- trigonal As2 Be2 Cu1 in #164: PW91 (remark: doubtful: it includes the strain energy of another functional's geometry) formation enthalpy 0.07 eV atom⁻¹
- pyrochlore Lu2Mn2O7: DFT-PBEsol (remark: doubtful) formation enthalpy -2.66 eV atom⁻¹
- cubic Ba1 Ge1 Hf1 O6 Sr1 in #216: MACE-MPA-0 (machine-learned potential) formation enthalpy -2.94 eV atom⁻¹
- CuInNCl in R3m: PBE+D3(BJ) formation enthalpy 0.06 eV atom⁻¹
- tetragonal Al1 C2 Ni6 Zn1 in #123: DFT-PBE formation enthalpy -0.16 eV atom⁻¹
- tetragonal Cs2 F7 Ni2 Rb1 in #139: PBE+U formation enthalpy -2.68 eV atom⁻¹
- orthorhombic Mo1 S8 W3 in #44: DFT-PBE (remark: doubtful: it includes the strain energy of another functional's geometry) formation enthalpy -0.88 eV atom⁻¹
- TiVSi2 in R-3m: DFT-PBE formation enthalpy -0.22 eV atom⁻¹
- orthorhombic F7 Li2 Mg1 Mn1 in #46: PBE+U formation enthalpy -3.20 eV atom⁻¹
- orthorhombic Mn1 O6 Y3 in #36: PBE+U formation enthalpy -3.46 eV atom⁻¹
- monoclinic Ge1 Pt4 Si3 in #6: LAK (remark: doubtful: it includes the strain energy of another functional's geometry) formation enthalpy -0.55 eV atom⁻¹
- Cd2AsBr in R3m: r2SCAN+rVV10 (remark: doubtful: it includes the strain energy of another functional's geometry) formation enthalpy -0.44 eV atom⁻¹